Compound, Case, Theory, Remark, ²⁹Si isotropic hyperfine coupling constant [MHz], A_dip(²⁹Si) (A∥ = A_iso + 2A_dip) [MHz]
c-Si, "In_{Si}–V_{Si} complex, charge -2, spin 1/2, about C2h symmetry, nucleus: Si with 4 Si at 2.35 to 2.37 Å, 2.35 Å from the atom with the most spin, mean of 4 alike", r2SCAN on HSE06 geometries, the isotropic part lacks core polarization, -0.20, -2.20